F4MnSn [C2/c, no. 15] by HSE06 hybrid DFT -> max. abs. magnetic moment per Mn atom (within atomic spheres) 4.22 μ_B
C5H16ClN2O4PPd [P-1, no. 2] by r²SCAN+rVV10 -> splitting of the top two valence bands 0.49 eV
AgIn4PtSr2 [Amm2, no. 38] by r2SCAN meta-GGA -> imaginary part of the dielectric constant due to interband transitions at 0.5 eV 44, imaginary part of the dielectric constant due to interband transitions at 0.75 eV 41, imaginary part of the dielectric constant due to interband transitions at 1 eV 34, imaginary part of the dielectric constant due to interband transitions at 1.25 eV 27, imaginary part of the dielectric constant due to interband transitions at 1.5 eV 19, imaginary part of the dielectric constant due to interband transitions at 2 eV 19
BrClRh2Se2 [Cm, no. 8] by r²SCAN+rVV10 shifted to the HSE06 gap -> index of refraction at 589 nm approximately perpendicular to the bc-plane 3.46, refractive index along the b axis at 589 nm 3.87, index of refraction at 589 nm for light polarized 10° from the c-axis 3.94
Ca2F8V [C2/m, no. 12] by r²SCAN+U -> spacing between the uppermost valence band and the next one of like spin 1.48 eV, energy spacing ΔE between the α- and β-spin valence-band tops 1.51 eV
Ba2MnTaO6 [Pnma] by r²SCAN+U -> Mn-projected spin moment magnitude from a calculation with spin-orbit coupling 3.38 μ_B
Sc2YZn9 [R-3m, no. 166] by r2SCAN meta-GGA -> Zn–Zn nearest-neighbor distance 2.57 Å, shortest Sc–Zn bond length 3.00 Å, shortest Y–Zn bond length 3.03 Å
Mg(H2PO4)2·4H2O [P-1, no. 2] by r²SCAN+rVV10 -> m_e* 0.51 m_e